DFT results

Formula	Symmetry	Functional	Remark	K/μ	Compressional wave velocity [km/s]	Sound velocity vT (shear mode) [km/s]	Average sound velocity [km/s]	T_Debye [K]	Minimum lattice thermal conductivity κ_min [W/m-K]
MgCoNi	Imma	r2SCAN	metallic, and in good metals electrons carry most of the heat	2.04	5.96	3.24	3.62	456	1.2
CuAgBaF6	P312, no. 149	r2SCAN	-	3.92	3.98	1.74	1.96	229	0.64
Y6ZnSi2	Immm	r2SCAN	metallic, and in good metals electrons carry most of the heat	1.41	5.01	3.02	3.34	337	0.70
lead fluoride iodide (PbIF)	P4/nmm, no. 129	r²SCAN+rVV10	-	1.87	2.51	1.40	1.56	156	0.33
Sn2CuPd4Sr	R-3m, no. 166	r2SCAN	metallic, and in good metals electrons carry most of the heat	3.18	3.66	1.72	1.94	215	0.55
FeMnSrC2	I-4m2, no. 119	r2SCAN	metallic, and in good metals electrons carry most of the heat	1.57	5.60	3.28	3.64	455	1.2
FeRh2Si	I4/mmm, no. 139	r2SCAN	metallic, and in good metals electrons carry most of the heat	3.09	6.06	2.88	3.24	412	1.2
Al4Au3CuCa2	P-4m2, no. 115	r2SCAN	metallic, and in good metals electrons carry most of the heat	3.72	4.08	1.82	2.05	226	0.59
IrMnO4	I4_1md, no. 109	r²SCAN+U	-	1.98	6.02	3.31	3.69	507	1.5
Al4Mn3Si2	C2, no. 5	r2SCAN	metallic, and in good metals electrons carry most of the heat	1.07	6.61	4.26	4.68	593	1.5
AlZn3Ni4	P4/mmm, no. 123	r2SCAN	metallic, and in good metals electrons carry most of the heat	2.68	5.59	2.79	3.13	412	1.2
Pt3AgZn2	P4/mmm	r2SCAN	metallic, and in good metals electrons carry most of the heat	3.13	4.14	1.96	2.20	267	0.74
Ir3NiY2P4	P-4m2, no. 115	r2SCAN	metallic, and in good metals electrons carry most of the heat	3.50	5.10	2.32	2.61	310	0.86
β-CuAgPO4	-	r2SCAN	-	2.79	4.62	2.28	2.56	332	0.97
K2Ni3S4	Fddd	r2SCAN	-	2.41	3.78	1.95	2.18	236	0.56
AlInMgF6	P312, no. 149	r2SCAN	-	2.71	4.40	2.19	2.46	296	0.80